[PBE0-D3(BJ)/SMD//B3LYP-D4 with no outer waters and a literature proton hydration energy] the aqueous equilibrium [Cu(NH2OH)(H2O)3]⁺ ⇌ [Cu(NH2OH)(OH)] + 2 H2O + H⁺, ligand, in any protonation state: hydroxylamine (remark: the same calculation in ωB97M-V/SMD missed its lab check; the method's mean absolute error on like measurements is 4.1 log units): pKa value at 25 °C = 7.1